aqueous cleavage of the Si-C bond of Si(OH)3-CH2OH (a cluster model of a low-k film, as made or after a plasma) by OH⁻, 3 further explicit waters, etchant at 1 mol/L, associative path by ωB97M-V/C-PCM//B3LYP-D4 (remark: this method missed its lab check) => ΔG of the reactant complex vs. separated reactants (25 °C) -12.8 kJ mol⁻¹, first transition-state free energy referenced to the reactants at infinite separation (silicon–oxygen bond formation, 25 °C) 29.9 kJ mol⁻¹, Gibbs free energy of the intermediate (adduct) relative to the separated reactants at 25 °C 4.1 kJ mol⁻¹, ΔG of TS2 vs. separated reactants (Si–C cleavage + H transfer, 25 °C) 92.9 kJ mol⁻¹, ΔG_PC relative to isolated reactants (T = 25 °C) -131.8 kJ mol⁻¹
the aqueous cleavage of the Si-H bond of Si(OSiH3)3-H (a cluster model of silicon's native oxide) by water (helped by HF), 3 further explicit waters, etchant at 1 mol/L, associative path by ωB97M-V/SMD//B3LYP-D4 (remark: this method missed its lab check) => ΔG of the reactant complex vs. separated reactants (25 °C) 37.0 kJ mol⁻¹, free energy of activation from the separated reactants to the first transition state at 25 °C (Si–O bond formation with 2 hydrogen transfers) 99.4 kJ mol⁻¹, Gibbs free energy of the intermediate (adduct) relative to the separated reactants at 25 °C 93.2 kJ mol⁻¹, G(TS2) − G(separated reactants) for Si–H cleavage with 2 H transfers at 25 °C 114.8 kJ mol⁻¹, ΔG_PC relative to isolated reactants (T = 25 °C) -53.7 kJ mol⁻¹
Si-Si bond cleavage in Si(SiH3)(OH)2-SiH3 (a cluster model of silicon) by H2F3⁻ in aqueous solution, 3 further explicit waters, etchant at 1 mol/L, associative path by r2SCAN-D4/SMD//B3LYP-D4 (remark: this method missed its lab check) => ΔG of the reactant complex vs. separated reactants (25 °C) 1.7 kJ mol⁻¹, free energy of activation from the separated reactants to the first transition state at 25 °C (Si–F bond formation with 3 hydrogen transfers) 35.1 kJ mol⁻¹, Gibbs free energy of the intermediate (adduct) relative to the separated reactants at 25 °C 22.3 kJ mol⁻¹, Gibbs free energy of TS2 (Si–Si cleavage with 4 H transfers) relative to the separated reactants at 25 °C 44.5 kJ mol⁻¹, ΔG_PC relative to isolated reactants (T = 25 °C) -114.8 kJ mol⁻¹
Si–N bond-breaking reaction between NH2O⁻ and a cluster mimicking silicon nitride (Si(NHSiH3)3-NH2) under aqueous conditions, 3 further explicit waters, etchant at 1 mol/L, associative path by ωB97M-V/C-PCM//B3LYP-D4 (remark: this method missed its lab check) => ΔG of the reactant complex vs. separated reactants (25 °C) 17.3 kJ mol⁻¹, first transition-state free energy referenced to the reactants at infinite separation (silicon–oxygen bond formation, 25 °C) 49.7 kJ mol⁻¹, ΔG for forming the first intermediate, an adduct, from the separate reactants at 25 °C 38.4 kJ mol⁻¹, free energy of the hydrogen-transfer transition state TS2 with respect to the isolated reactants at 25 °C 48.8 kJ mol⁻¹, relative Gibbs energy of the adduct INT2 (25 °C, separated reactants as zero) 42.9 kJ mol⁻¹, Gibbs energy of the third activated complex (Si-O bond forming) minus the summed Gibbs energies of the individual reactants at 25 °C 65.9 kJ mol⁻¹
aqueous Si-O scission with the HF/H3O⁺ pair as the etchant (SiF3-OSi(OSiH3)3 cluster for SiO2), 3 further explicit waters, etchant at 1 mol/L, its parts already together, associative path by PBE0-D3(BJ)/SMD//B3LYP-D4 (remark: this method missed its lab check) => ΔG of the reactant complex vs. separated reactants (25 °C) 33.8 kJ mol⁻¹, Gibbs energy of activation for TS1 measured from the separated reactants (Si-F formation and H transfer, 25 °C) 47.7 kJ mol⁻¹, ΔG for forming the first intermediate, an adduct, from the separate reactants at 25 °C 32.3 kJ mol⁻¹, free energy of the second transition state (formation of the Si–O bond) relative to the isolated reactants at 25 °C 50.4 kJ mol⁻¹, relative Gibbs energy of the adduct INT2 (25 °C, separated reactants as zero) 44.1 kJ mol⁻¹, Gibbs free energy change for forming the third intermediate (adduct) from the isolated reactants at 25 °C 34.9 kJ mol⁻¹
Ge–H bond scission by HF2⁻(aq) in the SiGe model cluster GeH(SiH3)2–H, 3 further explicit waters, etchant at 1 mol/L, direct path with no adduct by ωB97M-V/C-PCM//B3LYP-D4 (remark: this method missed its lab check) => ΔG of the reactant complex vs. separated reactants (25 °C) 32.8 kJ mol⁻¹, Gibbs energy of the transition state relative to the separated reactants (2 Ge-F bonds form, Ge-H breaks and H transfer, 25 °C) 139.7 kJ/mol, ΔG_PC relative to isolated reactants (T = 25 °C) 26.5 kJ mol⁻¹
the aqueous cleavage of the Si-C bond of Si(OH)3-CH3 (a cluster model of a low-k organosilicate) by OH⁻, 3 further explicit waters, etchant at 1 mol/L, associative path by LC-ωPBE-D3(BJ)/SMD//B3LYP-D4 (remark: this method missed its lab check) => ΔG of the reactant complex vs. separated reactants (25 °C) 7.7 kJ mol⁻¹, first transition-state free energy referenced to the reactants at infinite separation (silicon–oxygen bond formation, 25 °C) 60.3 kJ mol⁻¹, Gibbs free energy of the intermediate (adduct) relative to the separated reactants at 25 °C 45.3 kJ mol⁻¹, ΔG of TS2 vs. separated reactants (Si–C cleavage + H transfer, 25 °C) 142.1 kJ mol⁻¹, ΔG_PC relative to isolated reactants (T = 25 °C) -92.5 kJ mol⁻¹
the aqueous cleavage of the Si-O bond of Si(NH2)3-OSiH3 (a cluster model of silicon oxynitride) by HF, 3 further explicit waters, etchant at 1 mol/L, associative path by ωB97M-V/C-PCM//B3LYP-D4 (remark: this method missed its lab check) => ΔG of the reactant complex vs. separated reactants (25 °C) 14.3 kJ mol⁻¹, Gibbs energy of activation for TS1 measured from the separated reactants (Si-O formation and H transfer, 25 °C) 37.0 kJ mol⁻¹, ΔG for forming the first intermediate, an adduct, from the separate reactants at 25 °C -8.1 kJ mol⁻¹, free energy of the second transition state (2 hydrogen transfers) with respect to the isolated reactants at 25 °C 3.9 kJ mol⁻¹, relative Gibbs energy of the adduct INT2 (25 °C, separated reactants as zero) -49.8 kJ mol⁻¹, Gibbs energy of the third activated complex (Si-F bond forming) minus the summed Gibbs energies of the individual reactants at 25 °C -5.9 kJ mol⁻¹
breaking of the germanium–germanium bond in Ge(SiH3)2(OH)-GeH3 (a molecular model of SiGe) by reaction with liquid water, 3 further explicit waters, in pure water, associative path by ωB97M-V/SMD//B3LYP-D4 (remark: this method missed its lab check) => ΔG of the reactant complex vs. separated reactants (25 °C) 15.9 kJ mol⁻¹, ΔG for forming the first intermediate, an adduct, from the separate reactants at 25 °C 135.0 kJ mol⁻¹, ΔG_TS2 (Ge-Ge breaking, T = 25 °C, relative to the free reactants) 145.2 kJ mol⁻¹, ΔG of the second intermediate vs. separated reactants (bond broken, new group bound to the center, 25 °C) 141.4 kJ mol⁻¹, G(Int3) − G(separated reactants) at 25 °C (Int3: bond cleaved, new group on the centre) 134.8 kJ mol⁻¹, ΔG_PC relative to isolated reactants (T = 25 °C) 17.1 kJ mol⁻¹
Si-N cleavage reaction in the SiN_x wet etch by aqueous HF (model cluster Si(NHSiH3)2(NH2)-NH2), 3 further explicit waters, etchant at 1 mol/L, associative path by ωB97M-V/C-PCM//B3LYP-D4 (remark: this method missed its lab check) => ΔG of the reactant complex vs. separated reactants (25 °C) 8.0 kJ mol⁻¹, first transition-state free energy referenced to the reactants at infinite separation (silicon–fluorine bond formation, 25 °C) 26.2 kJ mol⁻¹, ΔG for forming the first intermediate, an adduct, from the separate reactants at 25 °C -37.7 kJ mol⁻¹, relative Gibbs energy of the adduct INT2 (25 °C, separated reactants as zero) -42.2 kJ mol⁻¹, G_rel(TS2) at 25 °C (Si–N bond rupture, isolated reactants = 0) -25.5 kJ mol⁻¹, ΔG_PC relative to isolated reactants (T = 25 °C) -88.3 kJ mol⁻¹
the aqueous cleavage of the Si-F bond of SiH(SiH3)2-F (a cluster model of silicon after a halogen's etch) by water, 3 further explicit waters, in pure water, associative path by r2SCAN-D4/SMD//B3LYP-D4 (remark: this method missed its lab check) => ΔG of the reactant complex vs. separated reactants (25 °C) 18.7 kJ mol⁻¹, Gibbs free energy of the intermediate (adduct) relative to the separated reactants at 25 °C 57.3 kJ mol⁻¹, ΔG_PC relative to isolated reactants (T = 25 °C) 20.7 kJ mol⁻¹
Si–O bond cleavage in Si(OSiH3)(OH)2-OSiH3 (SiO2 cluster model) by two HF molecules in aqueous solution, 3 further explicit waters, etchant at 1 mol/L, its parts already together, associative path by r2SCAN-D4/SMD//B3LYP-D4 (remark: this method missed its lab check) => ΔG of the reactant complex vs. separated reactants (25 °C) 21.1 kJ mol⁻¹, Gibbs energy of activation for TS1 measured from the separated reactants (Si-F formation and H transfer, 25 °C) 55.5 kJ mol⁻¹, ΔG for forming the first intermediate, an adduct, from the separate reactants at 25 °C 34.9 kJ mol⁻¹, relative Gibbs energy of the adduct INT2 (25 °C, separated reactants as zero) 38.5 kJ mol⁻¹, Gibbs free energy of TS3 (Si-O bond cleavage) relative to the separated reactants at 25 °C 43.1 kJ mol⁻¹, ΔG_PC relative to isolated reactants (T = 25 °C) 14.0 kJ mol⁻¹
Al–N bond cleavage in Al(OH)2(H2O)-NHAl(OH)2(H2O) (a cluster model of AlN) by H3PO4 in aqueous solution, 3 further explicit waters, etchant at 1 mol/L, a path on which the metal first binds the new group by ωB97M-V/SMD//B3LYP-D4 (remark: this method missed its lab check; includes the metal's uptake of water; the metal may hold too few waters; forms with a further bridge, which can be much lower, were left out) => ΔG of the reactant complex vs. separated reactants (25 °C) -13.4 kJ mol⁻¹, first transition-state free energy referenced to the reactants at infinite separation (aluminum–oxygen bond formation, 25 °C) -3.8 kJ mol⁻¹, Gibbs free energy of the intermediate (bond intact, new non-water ligand on the metal) relative to the separated reactants at 25 °C -57.7 kJ mol⁻¹, G_rel(TS2) at 25 °C (Al–N bond rupture, isolated reactants = 0) -3.1 kJ mol⁻¹, ΔG_PC relative to isolated reactants (T = 25 °C) -85.3 kJ mol⁻¹
Si-Si bond cleavage in Si(SiH3)(OH)F-SiH3 (a cluster model of silicon) by OH⁻ in aqueous solution, 3 further explicit waters, etchant at 1 mol/L, associative path by ωB97M-V/C-PCM//B3LYP-D4 (remark: this method missed its lab check) => ΔG of the reactant complex vs. separated reactants (25 °C) -28.0 kJ mol⁻¹, free energy of activation from the separated reactants to the first transition state at 25 °C (Si–O bond formation with 2 hydrogen transfers) 8.9 kJ mol⁻¹, ΔG for forming the first intermediate, an adduct, from the separate reactants at 25 °C -30.8 kJ mol⁻¹, ΔG_TS2 (Si-Si breaking, T = 25 °C, relative to the free reactants) -20.3 kJ mol⁻¹, ΔG of the second intermediate vs. separated reactants (bond broken, new group bound to the center, 25 °C) -37.6 kJ mol⁻¹, ΔG‡ for H transfer via TS3 measured from the separated reactants at 25 °C -36.4 kJ mol⁻¹
Si-N cleavage reaction in the SiN_x wet etch by aqueous H3PO4 (model cluster Si(NH2)3-N(SiH3)2), 3 further explicit waters, etchant at 1 mol/L, associative path by ωB97M-V/C-PCM//B3LYP-D4 (remark: this method missed its lab check) => ΔG of the reactant complex vs. separated reactants (25 °C) 11.6 kJ mol⁻¹, first transition-state free energy referenced to the reactants at infinite separation (silicon–oxygen bond formation, 25 °C) 20.5 kJ mol⁻¹, ΔG for forming the first intermediate, an adduct, from the separate reactants at 25 °C -18.5 kJ mol⁻¹, free energy of the second transition state (2 hydrogen transfers) with respect to the isolated reactants at 25 °C -0.9 kJ mol⁻¹, relative Gibbs energy of the adduct INT2 (25 °C, separated reactants as zero) -53.6 kJ mol⁻¹, Gibbs free energy of TS3 (2 H transfers) relative to the separated reactants at 25 °C 0.7 kJ mol⁻¹
Si-Si bond cleavage in Si(OH)3-SiH3 (a cluster model of silicon) by HF2⁻ in aqueous solution, 3 further explicit waters, etchant at 1 mol/L, associative path by PBE0-D3(BJ)/SMD//B3LYP-D4 (remark: this method missed its lab check) => ΔG of the reactant complex vs. separated reactants (25 °C) 6.5 kJ mol⁻¹, first transition-state free energy referenced to the reactants at infinite separation (silicon–fluorine bond formation, 25 °C) 51.3 kJ mol⁻¹, Gibbs free energy of the intermediate (adduct) relative to the separated reactants at 25 °C 31.8 kJ mol⁻¹, ΔG(separated reactants → TS2) at 25 °C (H transfer with Si–Si bond breaking) 50.9 kJ mol⁻¹, ΔG_PC relative to isolated reactants (T = 25 °C) -102.9 kJ mol⁻¹